Mg4Au3Ga (P4/mmm), (110) surface, 4.6 Å film by PBEsol => surface energy 0.88 J/m²
orthorhombic K2PtSb2(100) surface (Cmcm, orthorhombic), slab thickness = 13.8 Å by LDA (remark: doubtful: it includes the strain energy of another functional's geometry) => surface energy 0.25 J/m²
tetragonal Rb2CdF4(001) surface (I4/mmm, tetragonal), slab thickness = 6.9 Å by r²SCAN+rVV10 => surface energy 0.28 J/m²
hexagonal Sr2NiCuP2(11-20) surface (P-6m2, hexagonal), slab thickness = 4.0 Å by AM05 (remark: doubtful: it includes the strain energy of another functional's geometry) => surface energy 1.11 J/m²
monoclinic Y5ZrSb6(010) surface (C2/m, monoclinic), slab thickness = 12.8 Å by PBEsol => surface energy 1.15 J/m²
rhombohedral Y2Ga2Se(11-20) surface (R-3m, rhombohedral), slab thickness = 4.1 Å by rSCAN (remark: doubtful: it includes the strain energy of another functional's geometry) => surface energy 1.16 J/m²
rhombohedral NiCuAl3(11-20) surface (R3m, rhombohedral), slab thickness = 8.3 Å by r²SCAN+rVV10 => surface energy 1.63 J/m²
cubic VRhSb(110) surface (F-43m, cubic), slab thickness = 6.4 Å by HSE06 (remark: doubtful: it includes the strain energy of another functional's geometry) => surface energy 1.15 J/m²
orthorhombic Ag7Al3(110) surface (Pmm2, orthorhombic), slab thickness = 4.7 Å by EAM (force field) => surface energy 0.95 J/m²
tetragonal Nb2Cu(101) surface (I4/mcm, tetragonal), slab thickness = 13.3 Å by PBEsol => surface energy 2.55 J/m²
rhombohedral BaNi3(11-20) surface (R-3m, rhombohedral), slab thickness = 4.1 Å by r2SCAN => surface energy 1.25 J/m²
orthorhombic PdNi2B(001) surface (Cmcm, orthorhombic), slab thickness = 10.0 Å by PBEsol => surface energy 2.36 J/m²
Ti4CrGe3 (I4/mcm), (101) surface, 4.4 Å film by PET-OMat-S (machine-learned potential) => surface energy 1.67 J/m²
orthorhombic Ni2Si(010) surface (Pmmn, orthorhombic), slab thickness = 7.5 Å by MACE-MPA-0 (machine-learned potential) => surface energy 2.07 J/m²
SrCa5Zn4 (P4/mmm), (110) surface, 5.2 Å film by PBEsol => surface energy 0.61 J/m²
rhombohedral Mg8LaSb6(10-11) surface (R-3, rhombohedral), slab thickness = 13.3 Å by r2SCAN => surface energy 0.63 J/m²
rhombohedral CsAcS2(11-20) surface (R3m, rhombohedral), slab thickness = 6.6 Å by PET-MAD-S 1.6 (machine-learned potential) => surface energy 0.71 J/m²
tetragonal IrCo(001) surface (I41/amd, tetragonal), slab thickness = 9.3 Å by rVV10 (remark: doubtful: it includes the strain energy of another functional's geometry) => surface energy 3.08 J/m²
tetragonal MgY5Sc4(101) surface (P4/mmm, tetragonal), slab thickness = 10.2 Å by PBEsol => surface energy 1.15 J/m²
tetragonal RuCo4Al5(110) surface (P4/mmm, tetragonal), slab thickness = 8.1 Å by PET-OMat-S (machine-learned potential) => surface energy 2.08 J/m²
tetragonal Y3PSb2(100) surface (I4/mmm, tetragonal), slab thickness = 10.5 Å by r2SCAN => surface energy 1.19 J/m²
orthorhombic AuAg(001) surface (Pmma, orthorhombic), slab thickness = 15.0 Å by r2SCAN => surface energy 0.91 J/m²
tetragonal ZrTiO4(100) surface (P-421m, tetragonal), slab thickness = 7.1 Å by rigid-ion Morse (force field) => surface energy 2.12 J/m²
hexagonal CsZnAs(11-20) surface (P-6m2, hexagonal), slab thickness = 6.3 Å by PBEsol+D3 (remark: doubtful: it includes the strain energy of another functional's geometry) => surface energy 0.56 J/m²